DFT results

1. CdSiN$_{2}$ in Pna2$_{1}$, #33, P atom occupying a N lattice site (P$_\text{N}$) (site 2 of 2), 1 in 16: r2SCAN meta-GGA substitution energy 2.24 eV
2. triclinic NbBiO$_{4}$, Be atom occupying a Bi lattice site (Be$_\text{Bi}$) (6-fold site), 1 in 4: MACE-MPA-0+D3(BJ) (machine-learned potential) substitution energy -0.63 eV
3. pyrochlore iridate Ir$_{2}$Y$_{2}$O$_{7}$, Cl atom occupying an O lattice site (Cl$_\text{O}$) (next to 2 Ir), 1 in 28: r2SCAN meta-GGA substitution energy 2.64 eV
4. Y5Si3 in P63/mcm, Pb substituting for Y (8-fold site), 1 in 30: r2SCAN+rVV10 substitution energy 1.79 eV